rev-vdW-DF2//r2SCAN+rVV10 gives the reaction [C5H9O2]* + Mo(CO)6 → [C5H9O2]Mo(CO)5* + CO at a full inhibitor layer of pivalic acid (bound by tBuCOOH + NH2* → C5H9O2* + NH3; 3.4 per nm²) on a-Si3N4 with an areal density of 4.3 per nm² for NH2 and 4.3 per nm² for NH (1.16 nm² cell) (remark: not checked against measurements; from a constrained structure, not a true saddle; its edge-sharing tetrahedra may be unusually reactive; one patch of a glass that a learned potential made; the slab has a lower form) a transition-state energy relative to the separated reactants of 1.59 eV and a transition-state energy relative to the adsorbed state of 1.90 eV.